First-principles data

- near-interfacial V_O defect with one H atom added, a-HfO2 on a-In3GaZn2O8, z = 0.0 Å into amorphous HfO2, with z = 0 at interface 2: HISS (remark: one site in one model; shallow levels aren't counted; the passivant doesn't stay bonded at the defect; includes a wider rearrangement of the stack) equilibrium charge state over the entire bandgap of amorphous In3GaZn2O8 3 e
- near-interfacial V_O defect with one F atom added, a-Al2O3 on a-In3GaZn2O8, z = 6.7 Å into amorphous In3GaZn2O8, with z = 0 at interface 2: HISS (remark: one site in one model; shallow levels aren't counted) equilibrium charge state over the entire bandgap of amorphous In3GaZn2O8 1 e